GGA-PBEsol gives As2Ni4Ti (P42/mnm) (-1.5% [110] uniaxial strain) a mean transverse strain of 0.492 %.
revTPSS predicts that a sheet of Si2AsP (+4% biaxial strain in its plane) (remark: doubtful) has an ionization potential of 5.70 eV.
GGA-PBEsol predicts that FeMnSSe (R3m) (on the lattice of MgMnSSe) has a density of states within about 0.2 eV of the Fermi level of 1.065 states/eV per atom, a mean Fermi velocity of 2.414 10⁵ m/s, a spin polarisation near the Fermi level of -50.29 % and a largest spin moment on one atom of 4.114 μB.
PBE+D3 predicts that AsB3Ga2N4 (R3m) (remark: doubtful: it includes the strain energy of another functional's geometry) has a formation energy of -0.54 eV/atom.
GGA-PBEsol gives Bi2Pt8Te (P4/mmm) (under an applied pressure of 4.5 GPa) a lattice constant a of 3.945 Å, a lattice constant c of 12.47 Å, a density of 18.02 g/cm³, a mean distance to the nearest neighbour of 2.759 Å, a shortest distance from Te to its first shell of neighbours of 2.713 Å and a longest distance from Te to its first shell of neighbours of 2.713 Å.
r²SCAN predicts that antifluorite Ca2Si has a volume of 30.7 Å³/atom.
GGA-PBEsol predicts that AlGa7P6Sb2 (Pm) has a lattice constant a of 9.461 Å, a lattice constant b of 3.952 Å, a lattice constant c of 9.462 Å, a density of 4.439 g/cm³, a mean distance to the nearest neighbour of 2.389 Å and a β of the conventional cell of 92.89 °.
PET-OMat-S (machine-learned potential) gives Al2NP (P3m1) (+2% equibiaxial strain in (0001)) an energy relative to the unstrained cell of 7.429 meV/atom and a mean in-plane stress, positive in tension of 3.822 GPa.
r²SCAN+D4 gives AgF (Fm-3m) (same cell size and shape as NaF) a calculated band gap of 0.00 eV. In the lab, unstrained AgF (phase not stated) shows a band gap of 2.8 eV (single crystal, indirect).
r²SCAN gives AlAsIn2P2 (P3m1) a volume of 24.7 Å³/atom.
MACE-MPA-0 (machine-learned potential) predicts that ZrRu2N3 (I4/mmm) has a lowest optical phonon at the zone centre (negative if imaginary) of -281.5 cm⁻¹.
GLLB-SC predicts that BaCd2P2 (P-3m1) (-0.8% equibiaxial strain in (0001)) has an electron effective mass of 0.16 m_e.
LAK gives AuInSn3 (Cc) (-0.5% [001] uniaxial strain) a density of states within about 0.2 eV of the Fermi level of 0.351 states/eV per atom.
GGA-PBE predicts that Cr3O8Si (Pmmm) has a calculated band gap of 0.00 eV.
PBE+U gives KV2MoO8 (C2/m) a volume of 17.3 Å³/atom.
PET-OMat-S (machine-learned potential) predicts that Sn4GeSi3 (Pmm2) (-1.2% biaxial strain in the (010) plane) has an energy relative to the unstrained cell of 2.974 meV/atom and a mean in-plane stress, positive in tension of -1.360 GPa.